DFT results

With isotropic Eliashberg theory in r²SCAN, we obtain for NaSc2O3 (P-3m1, no. 164) (spin-orbit: if heavy) a superconducting transition temperature from isotropic Eliashberg theory of 12.5 K.
Calculations on BaSrGa3 (Cmcm) with r2SCAN yield an electrical resistivity of a square nanowire 8 nm wide at 300 K (r2SCAN, with any SOC correction) of 89.3 uOhm cm, an electron transport relaxation time τtr at 300 K (Drude model, r2SCAN, incl. any SOC correction) of 6.3 fs, an electrical resistivity due to phonon scattering at 77 K in the Ziman approximation, using r2SCAN with any correction for spin-orbit interaction of 31.76 uOhm cm, a r2SCAN plasma energy including any spin-orbit correction of 2.21 eV, a relative increase in electron-phonon resistivity with temperature at 300 K in r²SCAN (spin-orbit correction included, if any) of 0.347 % per K and a ratio of the resistivity along the least conductive direction to that along the most conductive of 13.92.
With r²SCAN+rVV10, with independent particles, we obtain for GaGe2Bi (I-42d, no. 122) a film extinction coefficient at 193 nm of 2.26, a film n at 193 nm of 0.84 and an absorber thickness for OD = 3 at λ = 193 nm of 50 nm.
With r2SCAN, we obtain for Cs3Al3OSe5 (P-1, no. 2) a volume per atom of 33.2 A^3/atom.
Calculations on Hg2CdSe2S (Cmc21) with r²SCAN+rVV10 yield a rigidity modulus of 13 GPa and an E-modulus of 37 GPa.
Calculations on TiBeGe (P63/mmc, no. 194) (spin-orbit: if heavy) with phonons alone in r²SCAN, at 300 K yield a phonon-limited electrical resistivity at 300 K of 18.47 uOhm cm and an electron λ_mfp (300 K, r2SCAN, any SOC correction applied) of 15.4 nm.
Calculations on Pb5Te2 (R-3m) with r2SCAN yield a magnetic moment of 0.00 μB/atom.
With HSE06, we obtain for AcAlN2 (P21/c, no. 14) a volume per atom of 15.5 A^3/atom.
Calculations on Mg3GeSe4 (P4/nmm, no. 129) with Meep, on r²SCAN+rVV10 with the gap of HSE06 yield a WGP extinction ratio at 193 nm of 27.0 dB and a 193 nm transmittance as a wire-grid polarizer of 29 %.
With HSE06, we obtain for Li2BaMo2O8 (C2/c, no. 15) a calculated bandgap energy of 5.87 eV.
Calculations on Dy6Ga3Sn7 (P-6) with r2SCAN yield a ρ(300 K) of 26.9 uOhm cm.
With r2SCAN, we obtain for MgNi3B2 (Cccm, no. 66) a Drude plasma frequency calculated with r2SCAN of 3.28 eV, an electrical resistivity of a square nanowire 8 nm wide at 300 K (r2SCAN) of 27.0 uOhm cm, a r2SCAN electron-phonon resistivity at 77 K in the Ziman approximation of 2.58 uOhm cm, a r2SCAN Drude scattering time τ at 300 K of 18.6 fs, a temperature coefficient of the phonon-limited resistivity at 300 K of 0.430 % per K and a maximum-to-minimum directional resistivity ratio from the r²SCAN functional of 2.70.